[PET-OMat-S (machine-learned potential)] YGaN2 in R3m: E_f = -0.86 eV per atom
[r²SCAN] PbMgLi₂Se₄ in #82: E_f = -1.00 eV per atom